Task: estimate the r2SCAN+rVV10 result for MgCaBr4 (C2/m).
Answer: in-plane m_e* 0.35 m_0, density-of-states mass of conduction electrons 0.40 m_0, effective density of states at the conduction band edge at 300 K 6.4e+18 cm⁻³, spacing of the two lowest CBs 0.53 eV, effective hole mass 1.3 m_0 and intralayer hole effective mass 3.4 m_0

Task: estimate the r2SCAN+rVV10 result for TeSe2 (P1).
Answer: in-plane m_e* 0.40 m_0, density-of-states mass of conduction electrons 0.89 m_0, effective density of states at the conduction band edge at 300 K 2.1e+19 cm⁻³, spacing of the two lowest CBs 0.56 eV, effective hole mass 0.84 m_0 and intralayer hole effective mass 0.72 m_0

Task: estimate the r2SCAN+rVV10 result for β-SnSe (Cmcm).
Answer: in-plane m_e* 0.99 m_0, density-of-states mass of conduction electrons 0.45 m_0, effective density of states at the conduction band edge at 300 K 7.5e+18 cm⁻³, spacing of the two lowest CBs 2.53 eV, effective hole mass 0.12 m_0 and intralayer hole effective mass 0.087 m_0
In the lab, SnSe (orthorhombic, Pnma) shows a hole mass of 0.15 m_e (density-of-states).

Q: What does r2SCAN+rVV10 give for C28H24CoN4O10 (P-1)?
A: The in-plane m_e* is 3.1 m_0, the density-of-states mass of conduction electrons is 6.5 m_0, the effective density of states at the conduction band edge at 300 K is 4.2e+20 cm⁻³, the CB1–CB2 separation within the CBM spin channel is 0.00 eV, the hole density-of-states effective mass is 14 m_0 and the effective density of states in the valence band at 300 K is 1.3e+21 cm⁻³.

Task: estimate the r2SCAN+rVV10 result for TbSeBr (Pmmn).
Answer: in-plane m_e* 0.78 m_0, density-of-states mass of conduction electrons 1.2 m_0, effective density of states at the conduction band edge at 300 K 3.2e+19 cm⁻³, spacing of the two lowest CBs 0.00 eV, effective hole mass 0.72 m_0 and intralayer hole effective mass 0.48 m_0

Task: estimate the r2SCAN+rVV10 result for GePO3F (P21/c).
Answer: in-plane m_e* 0.82 m_0, density-of-states mass of conduction electrons 0.82 m_0, effective density of states at the conduction band edge at 300 K 1.9e+19 cm⁻³, spacing of the two lowest CBs 0.40 eV, effective hole mass 2.5 m_0 and intralayer hole effective mass 2.9 m_0

Q: What does r2SCAN+rVV10 give for CdAgCl6 (P-1)?
A: The in-plane m_e* is 34 m_0, the density-of-states mass of conduction electrons is 15 m_0, the effective density of states at the conduction band edge at 300 K is 1.4e+21 cm⁻³, the CB1–CB2 separation within the CBM spin channel is 2.04 eV, the effective hole mass is 7.8 m_0 and the intralayer hole effective mass is 13 m_0.

Task: estimate the r2SCAN+rVV10 result for BiLiO2 (Ibam).
Answer: in-plane m_e* 0.22 m_0, density-of-states mass of conduction electrons 1.6 m_0, effective density of states at the conduction band edge at 300 K 5.2e+19 cm⁻³, spacing of the two lowest CBs 0.01 eV, effective hole mass 1.1 m_0 and intralayer hole effective mass 0.73 m_0